| crystal | space group | system | measured | theory | IP [eV] |
|---|---|---|---|---|---|
| Cd7ZnTe8 | F-43m | (100) surface, ending in half a plane of Cd over 4 Te, from the bulk band edges | - | DFT-HSE06 | 5.5 |
| (3 1 0)-oriented CaPd₃Ti₄O₁₂ surface | Im3̄, no. 204 | top layer O, then 2 Ti (out of Pd₂Ti₂) and O, from the bulk band edges | - | DFT-r2SCAN | 5.3 |
| (0 0 1)-oriented orthorhombic BaCu₂S₂ surface | - | top layer CuS, then Cu, from the bulk band edges | - | DFT-HSE06 | 4.8 |
| (1 2 1̄)-oriented LiYSiO₄ surface | P2₁/c, no. 14 | top layer Li, then O, O, 2 O, 2 O, O, O and LiY₂Si₂, from the bulk band edges | - | DFT-r2SCAN | 6.8 |
| (1 1 0)-oriented GaAl₃As₄ surface | P4̄3m, no. 215 | top layer GaAlAs₂, then Al₂As₂, from the bulk band edges | - | DFT-HSE06 | 5.7 |
| (1 0 0)-oriented Cd₃BeTe₄ surface | P4̄3m, no. 215 | top layer a half layer of Cd, then 2 Te, from the bulk band edges | - | r²SCAN+rVV10 | 5.2 |
| (2 0 1)-oriented SrZrF₆ surface | Cmme, no. 67 | top layer 2 F, then 2 F and 2 F, from the bulk band edges | - | DFT-r2SCAN | 9.3 |
| (0 0 1)-oriented Sr₃ZnCoO₆ surface | C2/c, no. 15 | top layer Sr, then O, from the bulk band edges | - | DFT-HSE06 | 5.0 |
| (1 0 0)-oriented Zr₆O₁₁ surface | Pmm2, no. 25 | top layer ZrO₂ (out of Zr₃O₆), then Zr₃O₅, from the bulk band edges | - | DFT-r2SCAN | 3.2 |
| (1 0 2)-oriented CuHg₂BS₄ surface | I4̄, no. 82 | top layer S, then CuHg₂BS, from the bulk band edges | - | DFT-r2SCAN | 5.4 |
| (1 1 0)-oriented YCu₂O₄ surface | I4₁/a, no. 88 | top layer a half layer of Y, then O, from the bulk band edges | - | DFT-r2SCAN | 4.6 |
| (0 1 0)-oriented Mg₃ZnO₄ surface | Pmmm, no. 47 | top layer MgZnO₂, then Mg₂O₂, from the bulk band edges | - | DFT-r2SCAN | 5.1 |
| Ca5P3H | P63/mcm | (10-11) surface, ending in half a plane of Ca2H over P, from the bulk band edges | - | DFT-HSE06 | 3.2 |
| (1 0 1)-oriented Ag₂InBS₄ surface | I4̄, no. 82 | top layer Ag, then S, from the bulk band edges | - | DFT-r2SCAN | 5.7 |
| KNa2BN2 | I4/mmm | (100) surface, ending in KNa2BN2 over KNa2BN2, from the bulk band edges | - | DFT-r2SCAN | 2.4 |
| (0 0 1)-oriented Fe₂(SeO₄)₃ surface | P2₁/c, no. 14 | top layer O, then O and 2 O, from the bulk band edges | - | r²SCAN+U | 9.0 |
| SrSeO3 | Pnma | (100) surface, ending in O over Se, from the bulk band edges | - | DFT-HSE06 | 6.4 |
| (1 0 1̄)-oriented Ba₂Cu₂HfSe₅ surface | C2/m, no. 12 | top layer Cu, then Se, from the bulk band edges | - | DFT-HSE06 | 5.0 |
| (0 1 1)-oriented ZnB₃O₄(OH)₃ surface | P2₁/c, no. 14 | top layer H (out of ZnH), then a half layer of H, O, Zn (out of ZnH) and BO₂H, from the bulk band edges | - | DFT-r2SCAN | 7.0 |
| (0 0 1)-oriented Gd₂IrO₆ surface | P2₁2₁2₁, no. 19 | top layer O, then O, O and Ir, from the bulk band edges | - | DFT-HSE06 | 7.7 |
| (0001)-oriented BaO surface | P6₃/mmc, no. 194 | top layer BaO, then BaO, from the bulk band edges | BaO (Fm-3m): ionisation energy = 5 eV (photoemission threshold) | r²SCAN+rVV10 | 3.1 |
| (0 0 1)-oriented LaY₃O₆ surface | C2, no. 5 | top layer YO₂, then YO, from the bulk band edges | - | DFT-r2SCAN | 5.0 |
| (101̄2)-oriented BaMgNiF₆ surface | P3̄1c, no. 163 | top layer 4 F, then MgNi, from the bulk band edges | - | r²SCAN+U | 7.6 |
| (1 0 0)-oriented KLiYF₅ surface | P2₁/c, no. 14 | top layer KF, then F, from the bulk band edges | - | DFT-r2SCAN | 8.2 |
| (1 0 1)-oriented AgC₅O₃NH₄S surface | C2, no. 5 | top layer O, then H, from the bulk band edges | - | DFT-HSE06 | 6.8 |
| (0 1 0)-oriented Cr₇(PO₄)₆ surface | P1̄, no. 2 | top layer O (out of CrO₃), then CrO₂ (out of CrO₃) and P, from the bulk band edges | - | DFT-HSE06 | 5.6 |
| (1 0 1)-oriented MnAlSi surface | I4mm, no. 107 | top layer a half layer of Si, then Al, from the bulk band edges | - | DFT-r2SCAN | 4.2 |
| (0 1 0)-oriented In₂SiS₃ surface | P1̄, no. 2 | top layer In, then InS₂, from the bulk band edges | - | DFT-HSE06 | 4.8 |
| (1 1 0)-oriented KNiGa₂(PO₄)₃·2H₂O surface | C2/c, no. 15 | top layer O, then H, a half layer of O and P, from the bulk band edges | - | DFT-HSE06 | 8.6 |
| (0 1 0)-oriented C₁₆H₂₀CoN₁₄S₂ surface | P1̄, no. 2 | top layer H (out of 3 H), then 2 H (out of H₂N₂), C (out of CH), C, H (out of CH), 2 N (out of H₂N₂), 2 H (out of 3 H) and CHN, from the bulk band edges | - | r²SCAN+rVV10 | 4.0 |
| Ag3Sn2Ge3P6 | I-43m | (110) surface, ending in half a plane of Ag over Ag2Sn2P2, from the bulk band edges | - | DFT-r2SCAN | 4.3 |
| (101̄0)-oriented LaInTeO₆ surface | P312, no. 149 | top layer La, then 2 O, from the bulk band edges | - | DFT-r2SCAN | 5.3 |